Computed values

Compound, Case, Theory, Remark, QCC C_Q for In-115 [MHz]
low-density a-InGaZnO4 model with ρ = 5.53 g·cm⁻³, "In atom (bonded to 5 O; 3.89 Å from the defect) at an O vacancy holding two H (charge +2; as one H on metal and a hydroxyl; the missing O was bonded to 1 In, 1 Ga and 1 Zn; nearest metals Zn at 1.9 Å, In at 2.1 Å, Ga at 2.7 Å, Zn at 3.4 Å and Zn at 3.4 Å)", LAK on r2SCAN geometries, "such values missed their lab check, which had only other elements; a learned potential made the glass; the sign means little, as η is near 1", 240